Computed values

Task: estimate the DFT-PBEsol result for Mo1 Ni2 W1 (P4/mmm) (lattice parameters set to WMoRu2 values).
Answer: DOS within ~0.2 eV of E_F 1.103 states/eV per atom, mean magnitude of the group velocity on the Fermi surface 3.282 10⁵ m/s, G_H 74.85 GPa, E_Hill 193.0 GPa, elastic stiffness constant C11 287.3 GPa and elastic stiffness constant C12 72.55 GPa